According to DFT-r2SCAN, IrSi (Pnma) (MnP-type structure, axes b < a < c, in shear on (101) along [010], other stresses relaxed) has a lowest Christoffel eigenvalue ρv² over all propagation directions at 10.5% shear strain of 29.4 GPa and a lowest Christoffel eigenvalue ρv² over all propagation directions at 14% shear strain of 11.6 GPa.

According to DFT-r2SCAN, an O atom (bonded to 2 In and 1 Zn; 3.41 Å from the defect) at an O vacancy holding two H (charge +2; as one H on metal and a hydroxyl; the missing O was bonded to 2 In and 2 Zn; nearest metals Zn at 1.9 Å, In at 2.2 Å, In at 2.5 Å, Zn at 2.6 Å and Ga at 3.3 Å) in amorphous In-Ga-Zn oxide (In:Ga:Zn = 1:1:2) (remark: not checked against measurements; a learned potential made the glass; without the cell's charged background, about 0.2 eV higher per unit of positive charge; with the core hole its sign may differ) has an initial-state chemical shift of the O 1s binding energy from its mean in the defect-free film of -0.89 eV and a defect-induced initial-state shift in the O 1s binding energy of the same atom of 0.05 eV.

At the DFT-r2SCAN level, Zn(Si)-Ni(i) in diamond cubic Si (Fd-3m) (in its lowest form at each charge) (remark: the spin is unsure) shows a minimum principal component of the elastic dipole tensor for q = 0 (positive = expansive) of -0.9 eV, an intermediate eigenvalue of the elastic dipole tensor in charge state 0 (positive for lattice expansion) of -0.9 eV and a largest principal value of the elastic dipole tensor in charge state 0 (positive for lattice expansion) of 8.4 eV.

According to DFT-PBEsol, interstitial N at the Al-terminated θ-CuAl2(001)/Ta-terminated WC-type TaN(0001) coincidence interface (one solute atom per 1.08 nm², matched at 3:15 surface cells, rotated by 15°, TaN strained by 0.1% and -3.7%) (remark: the same calculation in r2SCAN missed its lab check; an idealized interface, with no sites tried inside the TaN; the conductor would break within itself first; the fracture surfaces are metastable) has a solute-induced change in the work of separation per solute atom in the Rice-Wang model, solute on the TaN side after fracture (negative = embrittling) of -0.94 eV.